Calculated properties

AlGa₂BAs₄ [R3m] / DFT-PBEsol / lowest ω_opt(Γ) (< 0 if imaginary): 51.71 cm⁻¹
AlGaIn₂Sb₄ [Amm2] / DFT-r2SCAN (remark: doubtful: the gap is so narrow that the bands may be inverted) / hole conductivity effective mass (directional harmonic mean): 0.057 mₑ
MoBiN₃ [Cmcm] / DFT-PBEsol (remark: without LO-TO splitting) / top zone-centre optical mode: 865 cm⁻¹
CaSi₃Ge [Fmm2] / DFT (LDA) / DOS near E_F (about ±0.2 eV): 0.345 states/eV per atom
Al₂CdSeTe₃ [P1], uniaxial [010] strain of -1.5% / DFT-r2SCAN / lattice parameter a: 6.147 Å / lattice parameter b: 6.085 Å / lattice constant c: 7.198 Å / volumetric mass density: 4.782 g/cm^3 / nearest-neighbor distance averaged over all atoms: 2.548 Å / d_min(Te–first shell): 2.628 Å
NbTaO₂I₄ [Cm] / MACE-MPA-0+D3(BJ) (machine-learned potential) (remark: doubtful: the cell and its end members may not have kept one structure) / energy relative to the composition-weighted average of TaOI₂ and NbOI₂ in their C2/m forms: 0.752 meV per atom
Ga₂In₂P₃As [R3m] / DFT-r2SCAN (remark: without LO-TO splitting) / top zone-centre optical mode: 368 cm⁻¹
NbIrSi [F-43m] / DFT-r2SCAN (remark: without LO-TO splitting) / top zone-centre optical mode: 284 cm⁻¹
TaWGe₂Si₂ [Amm2] / OFR2 / ΔH_f: -0.16 eV per atom
ScBS₃ [C2/m] / DFT-PBEsol (remark: doubtful) / low-frequency dielectric constant: 15.7
AlIn₂BAs₄ [Amm2], (001) in-plane biaxial strain of +0.75% / MACE-MPA-0+D3(BJ) (machine-learned potential) / strain energy E_s: 0.580 meV per atom / mean biaxial stress (tension positive): 0.537 GPa
MgCsAs [C2/m] / DFT-HSE06 / calculated electronic band gap: 1.22 eV